Computed values

| Formula | Case | Method | Mean length of the Sb atom's bonds to the host (in the top atomic layer) [Å] | Mean length of the Sb atom's bonds to the host (in the second atomic layer) [Å] | Mean length of the Sb atom's bonds to the host (in the third atomic layer (between the dimer rows)) [Å] | Mean length of the Sb atom's bonds to the host (in the third atomic layer (under a dimer row)) [Å] | Mean length of the Sb atom's bonds to the host (in the fourth atomic layer (between the dimer rows)) [Å] | Mean length of the Sb atom's bonds to the host (in the fourth atomic layer (under a dimer row)) [Å] |
|---|---|---|---|---|---|---|---|---|
| Br-covered Si(001)-2×1 | neutral Sb atom on Si's site, surface cell area 2.36 nm² | r²SCAN+rVV10 | 2.65 | 2.59 | 2.58 | 2.56 | 2.58 | 2.54 |